Calculated properties

BiSbSeTe2 [P1], neutral vacancy on the Se sublattice (next to 2 Bi and 1 Sb), 30-atom host supercell by PBE+D3 -> computed widest DOS gap near the Fermi level E_F 0.324 eV, computed highest occupied to lowest unoccupied eigenvalue gap 0.324 eV